We ran r2SCAN+rVV10 on Fm-3m Rh(111) on Pbcn Mo2C(010) and found that its work of separation is 5.17 J/m2, its shortest distance across the interface is 2.04 Å and its Φ(Rh) − Φ(Mo2C) is 0.83 eV.